When As2CaLuNi2 (No. 164) is calculated with DFT (PBEsol) (remark: doubtful), the phonon-limited resistivity along the c axis at 300 K is 269.6 uOhm cm. We ran PET-OMat-S (machine-learned potential) on C2GaGeNb4 (No. 187) (remark: without LO-TO splitting) and found that its highest Γ-point phonon frequency is 625 cm⁻¹. When Br4CsGeRb (No. 107) (+1% biaxial strain in the (110) plane) is calculated with r2SCAN meta-GGA, the minimum optical phonon frequency ω_min at the Γ point (imaginary modes negative) is -68.11 cm⁻¹, the one-third of the trace of the high-frequency dielectric tensor is 4.523 and the isotropically averaged refractive index n(λ → ∞) is 2.127. We ran DFT (PBEsol) on Li2STe3Tl2 (No. 5) (+1% biaxial strain in the (001) plane, other dimensions held) and found that its minimum optical phonon frequency ω_min at the Γ point (imaginary modes negative) is 37.13 cm⁻¹. When HfSe8Sn2Zr (No. 2) is calculated with rVV10, the ΔHf is -0.75 eV/atom. When K2NiF4-type rubidium tetrafluorozincate is calculated with N12-SX, the calculated band gap is 6.49 eV. We ran SG4 on B3Cr (No. 166) (on the lattice of ReB3) (remark: doubtful: the average over energy may be far from the value at the Fermi level itself, and can even change the other way) and found that its DOS near EF (about ±0.2 eV) is 0.394 states/eV per atom. When SSe5Ti2Zr (No. 156) is calculated with r2SCAN+rVV10 (remark: without LO-TO splitting), the highest Γ-point phonon frequency is 342 cm⁻¹. We ran rev-vdW-DF2 on CGeTaZr (No. 187) and found that its calculated band gap is 0.00 eV. We ran r2SCAN meta-GGA on AgCuHgS4Si (No. 82) (remark: doubtful) and found that its c-axis phonon thermal conductivity κph at T = 300 K is 0.642 W/(m·K). We ran r2SCAN-L on CuNiSrZn (No. 160) and found that its DOS near EF (about ±0.2 eV) is 0.469 states/eV per atom and its Fermi-surface average of vF is 5.136 10⁵ m/s. We ran r2SCANh on BeHg4Te5 (I-4) and found that its calculated band gap is 0.72 eV. We ran r2SCAN meta-GGA on KAgH2F4 (I422) and found that its minimum optical phonon frequency ω_min at the Γ point (imaginary modes negative) is -32.03 cm⁻¹. We ran DFT (PBEsol) on ordered Hf0.75Ti0.25Se2 (No. 12) (remark: without LO-TO splitting) and found that its highest Γ-point phonon frequency is 254 cm⁻¹. We ran HSE06 hybrid DFT on AuO2Rh (No. 194) and found that its calculated band gap is 1.73 eV. When SnTi6Zn (No. 200) is calculated with BEEF-vdW, the DOS near EF (about ±0.2 eV) is 1.279 states/eV per atom. We ran DFT (PBEsol) on MoAs (molybdenum monoarsenide) (No. 129) (on the lattice of MoSi) and found that its minimum optical phonon frequency ω_min at the Γ point (imaginary modes negative) is 170.1 cm⁻¹, its basal-plane resistivity due to electron-phonon scattering at 300 K is 11.36 uOhm cm, its phonon-limited resistivity along the c axis at 300 K is 13.84 uOhm cm, its electron-phonon coupling strength λ is 0.419 and its electron mean free path (EMFP) at 300 K is 7.698 nm. We ran r2SCAN+rVV10 on Ba3NiO4 (R-3c) and found that its max. atomic spin moment ms is 1.374 Bohr magnetons. When Zr4IrGa (I422) is calculated with MS-PBEl, the calculated band gap is 0.00 eV. When Br4FrK3 (No. 65) is calculated with DFT (PBEsol), the static k value is 6.3. We ran AM05 on Sr2ZnO2Br2 (C2/m) and found that its electron effective mass m* is 0.35 m_0. When Sr2CaSbBr2Cl (P4/mmm) is calculated with r2SCAN+D4, the one-third of the trace of the high-frequency dielectric tensor is 4.255 and the isotropically averaged refractive index n(λ → ∞) is 2.063. When AlBiS6Sb2 (No. 160) is calculated with HSE06+D3(BJ) (remark: without LO-TO splitting), the highest Γ-point phonon frequency is 378 cm⁻¹. We ran SG4 on BaCaSSe3Sr2 (No. 6) (remark: doubtful: it includes the strain energy of another functional's geometry) and found that its formation energy referenced to the P2/m phases of BaSr2CaSe4 and BaSr2CaS4 is 10.73 meV atom⁻¹.